First-principles data

SrMo2O2(P2O7)2 (P21/c) by r2SCAN => D_calc 3.73 g/cm³, energy relative to competing phases 6 meV per atom, atomization energy per atom 5.56 eV/atom
Sc3As2S (Immm, orthorhombic) by r2SCAN => r2SCAN resistivity of a square wire of width 8 nm at room temperature, including any spin-orbit correction 30.1 μΩ-cm, electron Drude lifetime τD at room temperature from r2SCAN, with spin–orbit correction if any 16.2 fs, phonon-limited resistivity at 77 K from the Ziman formula (r2SCAN, including any spin-orbit correction) 1.63 μΩ-cm, unscreened plasma frequency (r2SCAN, spin-orbit corrected where applicable) 4.25 eV, d ln ρe-ph/dT at room temperature (r2SCAN, SOC-corrected where applicable) 0.389 % per K, resistivity anisotropy ρ_max/ρ_min (r2SCAN, with any spin-orbit correction) 1.05
Cu2HfGa (P63/mmc), gap: HSE06 by r2SCAN, with independent particles => film thickness required to reach an optical density of 3 at 193 nm 47 nm, film n at 193 nm 1.54, k (film, λ = 193 nm) 2.30
LaAgOTe (P4/nmm), temperature: 900, bands: hse06, carriers: holes, doping: 19 by strained cells' levels (r2SCAN, without spin-orbit coupling) => deformation potential E_def of the valence band 2.7 eV
Tl3SbBr6 (P21/c, monoclinic) by r2SCAN => calculated Kane parameter Ep for the transition across the lowest direct bandgap 1.51 eV
ordered Mg0.25Zn0.75O (Cm, monoclinic) by HSE06 (remark: or more) => minimum vertical separation between the two lowest conduction bands near the CBM (HSE06) 3 eV
Zr3PbO (Cmcm, orthorhombic) by the Boltzmann equation for a metal (on r2SCAN's electron-phonon coupling, with PBEsol's spin-orbit correction) => electron MFP at room temperature (r²SCAN, incl. SOC correction if any) 1.4 nm, intrinsic (phonon-limited) resistivity ρ at room temperature 149.54 μΩ-cm, r2SCAN resistivity of a square wire of width 8 nm at room temperature, including any spin-orbit correction 128.8 μΩ-cm, electron Drude lifetime τD at room temperature from r2SCAN, with spin–orbit correction if any 3.9 fs, resistivity anisotropy ρ_max/ρ_min (r2SCAN, with any spin-orbit correction) 2.24, phonon-limited resistivity at room temperature along the most conductive direction (r2SCAN, with any spin-orbit correction) 116.65 μΩ-cm
(001)-oriented Sc5BS4 surface (I4/m, tetragonal) by r2SCAN => γ_surf 0.76 J/m2
(102)-oriented Ca3GdTe4 surface (Pmmm, orthorhombic) by r2SCAN => γ_surf 0.36 J/m2
TlV2Cl8 (P-1) by r2SCAN => rigidity modulus 7 GPa, E 17 GPa
Zr4SiC2 (Cmcm, orthorhombic) by r2SCAN with the coupling to phonons => Sommerfeld constant from r2SCAN with any spin-orbit coupling correction included 10.85 mJ/(mol K²)
Hf2C (R-3m) by r2SCAN => atomic volume 16.3 Å^3/atom
Ge2Te3 (R-3) by HSE06+D3 => calculated smallest direct gap 1.19 eV, D_calc 5.65 g/cm³, energy relative to competing phases 65 meV per atom
BiSb3Te6 (R3m, rhombohedral) by rev-vdW-DF2 => D_calc 6.68 g/cm³, energy relative to competing phases 3 meV per atom, electronic DOS g(EF) 0.00 per eV per atom
InS (P63/mmc) by r2SCAN+rVV10 => D_calc 4.64 g/cm³, energy relative to competing phases 15 meV per atom, atomization energy per atom 3.54 eV/atom [measured: InS (Pnnm): density = 5.18 g/cm³]
Sc2TiO5 (Cmcm, orthorhombic), temperature: 300, mass of: Sc, mass: 175.0 by Boltzmann equation in r2SCAN, with Sc's mass set to 175 => off-diagonal share of the phonon thermal conductivity at room temperature from r2SCAN Boltzmann transport with one atomic species assigned a different mass 5.06 %, 4-phonon to total scattering rate ratio τ_4ph⁻¹/τ_tot⁻¹ for heat-carrying modes with one element's mass rescaled (phonon BTE, r2SCAN, 300 K) 5.7 %, mean free path above which phonons carry half of the heat at room temperature (Boltzmann transport equation, r²SCAN, altered mass for one element) 55.4 nm, r2SCAN phonon thermal conductivity in the a direction at room temperature from Boltzmann transport theory with one element's mass artificially altered 8.86 W m-1 K-1, κl,b (300 K, BTE, r2SCAN, mass substitution on one element) 6.31 W m-1 K-1, κL along c at room temperature (r2SCAN BTE, mass of one atomic species changed) 9.02 W m-1 K-1
(100)-oriented Zr4Fe4Si7 surface (I4/mmm, tetragonal) by r2SCAN => γ_surf 2.12 J/m2
Cr5Si (Cmmm, orthorhombic) by r2SCAN => atomic volume 12.3 Å^3/atom
Rh2WO6 (P42/mnm, tetragonal) by HSE06 => calculated smallest direct gap 1.37 eV, D_calc 8.40 g/cm³, energy relative to competing phases -5 meV per atom
C11b Hf2Cu by r2SCAN => ratio of the two largest principal plasma energies (smaller/larger) 1, solar absorptance of a flat surface 43 %, luminous transmittance in daylight (10 nm film) 22 %, negative of the ratio of the real to the imaginary part of the permittivity at 350 nm 0.46, spectral reflectance at 350 nm 54 %, 350 nm reflectivity contrast between light polarizations 6 points
AgGaGeS4 (I-4) by r2SCAN => lattice contribution to the thermal conductivity at room temperature, maximized over direction (Boltzmann equation, r2SCAN functional) 2.78 W m-1 K-1
CdSiAsP (I212121, orthorhombic) by HSE06, on the structure from r2SCAN+rVV10, of the electrons alone, at long wavelengths => birefringence Δn calculated with HSE06 0.041, refractive index n (HSE06) 3.115
BeCdSn2As4 (I-4, tetragonal) by r2SCAN => rigidity modulus 34 GPa, E 87 GPa
cubic barium zirconate (Pm-3m, cubic) by r2SCAN with independent particles and HSE06's gap, where absorption reaches 1 per μm (remark: by direct transitions alone, 0.31 eV above the indirect gap) => absorption onset (α = 1 μm⁻¹) 5.00 eV
Hf2TiO6 (Pbcn), temperature: 300 by Boltzmann equation in r2SCAN => r²SCAN-calculated mean κph at room temperature 3.82 W m-1 K-1, lowest principal lattice thermal conductivity at room temperature from the phonon Boltzmann equation with r2SCAN force constants 2.61 W m-1 K-1, r2SCAN Boltzmann-transport lattice thermal conductivity anisotropy (highest/lowest direction) at room temperature 1.71, mean fractional phonon linewidth ⟨Γ/ω⟩ at room temperature from r²SCAN 2.2 %, relative coherence contribution to the lattice thermal conductivity at room temperature (BTE, r2SCAN) 15.73 %
Zn2Al2S5 (P21, monoclinic) by r2SCAN+rVV10 => K0 50 GPa
alpha-MoSi2 (I4/mmm), (001) surface by r2SCAN => workfunction 4.58 eV [measured: MoSi2 (I4/mmm): work function = 4.73 eV]
Tb3P2S (Immm) by linear response in r2SCAN => λ 0.23
MnNi6Zn (P4/mmm, tetragonal) by phonons alone in PBEsol, with the spins held in order, at 300 K => phonon-limited electron mean free path at room temperature 19.9 nm, intrinsic (phonon-limited) resistivity ρ at room temperature 6.72 μΩ-cm
Sr2Pt3 (Cmce, orthorhombic) by r2SCAN => net spin moment 0.00 μ_B/atom
YNiRh2Si2 (Imma, orthorhombic) by r2SCAN => atomic volume 15.0 Å^3/atom
Ti2GeN (P63/mmc, hexagonal) by r2SCAN with the coupling to phonons => Sommerfeld constant from r2SCAN with any spin-orbit coupling correction included 6.65 mJ/(mol K²)